Simulation summary

Q: What does transition-state theory on RPBE//r2SCAN+rVV10 give for the reaction CH4(g) → CH3* + H* (dissociative adsorption; CH3 goes to the In adatom and H to the N rest atom) at an adatom and the nearest rest atom (bare In and bare N) on clean InN(000-1)-2×2 with In adatoms (1.30 nm² cell) (remark: r2SCAN+rVV10 missed its lab check on barriers; a spin crossing wasn't calculated)?
A: The common logarithm of the barrier-crossing frequency per free site, in s⁻¹, from the gas at 1 Torr and 400 °C is -0.2, the common logarithm of the barrier-crossing frequency per free site, in s⁻¹, from the gas at 1 Torr and 550 °C is 0.8 and the common logarithm of the barrier-crossing frequency per free site, in s⁻¹, from the gas at 1 Torr and 700 °C is 1.5.

Q: What does PBE0-D3(BJ) on r2SCAN+rVV10 geometries give for one Ar atom in PSG with a cation fraction P/(P + Si) of 1/9 (model Si<sub>32</sub>P<sub>4</sub>O<sub>74</sub>) (at one cell's bottleneck, in a ring of 9 Si, 1 P and 10 O atoms, centred 1.56 Å from the nearest atom of the undisturbed glass, closest contact Ar to O 2.63 Å) (remark: not checked against measurements; the glass is a bond-switching model)?
A: The permeation activation energy E<sub>P</sub> (maximum along the most favorable pathway through the glass, measured from the free gas) is 1.56 eV and the diffusion barrier (highest point on the lowest-barrier path through the glass, relative to the lowest-energy site) is 1.81 eV.

Task: estimate the r²SCAN result for an extra Br atom in amorphous Ru50Ta50 (in one cell, at the highest saddle of the easiest endless path, with nearby atoms Ru 2.43, Ta 2.49, Ta 2.50, Ru 2.53, Ta 2.62, Ru 2.70, Ru 2.76 Å away, without zero-point energy) (remark: not checked against measurements; a most stable site has a host atom moved to another place, and a lower one may have been missed; for H in metallic glasses such barriers are mostly above the measured ones; a learned potential made the glass).
Answer: activation energy for diffusion 2.32 eV

Q: What does ωB97M-V//r2SCAN+rVV10 give for CF<sub>4</sub> on clean monoclinic HfO<sub>2</sub>(001) (associative (non-dissociative) adsorption at 0.95 nm⁻²) (remark: not checked against measurements; the surface is metastable, as it has a lower form)?
A: The adsorption energy, negative when adsorption is favourable is -0.38 eV.

Task: estimate the r²SCAN result for copper substituting for zirconium in monoclinic ZrO<sub>2</sub> (spin state with total moment 1 μB for defect charge 0 and 0 μB for defect charge -1) (remark: the spin is unsure; such energies were too low in their lab check).
Answer: vertical luminescence energy for conduction-band electron capture, initial defect charge 0 2.49 eV

Task: estimate the rev-vdW-DF2 result for AlH(CH<sub>3</sub>)<sub>2</sub>Cl* → Al(CH<sub>3</sub>)<sub>2</sub>Cl* + H* on Al/Cu-terminated η2-CuAl(001) (axes b < c < a) (remark: this method missed its lab check).
Answer: transition-state energy relative to the adsorbed reactant 0.56 eV

Task: estimate the r2SCAN+rVV10 result for Nb2/Pt(111) (lowest-energy 2D structure, lying flat) (remark: the program warned about an electronic state).
Answer: minimum Nb-Nb interatomic distance in the cluster 3.23 Å, d<sub>min</sub> to surface Pt 2.34 Å, q<sub>B</sub>(cluster) 2.43 e, cluster net spin magnetic moment from Hirshfeld analysis 0.8 μ_B and binding energy of the cluster to the surface, relative to the free cluster in the same frozen geometry (positive if bound) 11.91 eV

Task: estimate the harmonic transition-state theory on rev-vdW-DF2 result for dissociation of adsorbed MoCl<sub>4</sub> into MoCl<sub>3</sub>* and Cl* on Si-terminated Mo<sub>5</sub>Si<sub>3</sub>(110) (remark: this method missed its lab check on barriers; a bond is so stretched that an adsorbate may be little more than its pieces; the path may not begin at the reactant's pose; it probably has a faster way to split).
Answer: log10 of the rate constant of the forward reaction in s⁻¹ at 200 °C 12.4, log10 of the rate constant of the forward reaction in s⁻¹ at 300 °C 12.5 and log10 of the rate constant of the forward reaction in s⁻¹ at 400 °C 12.5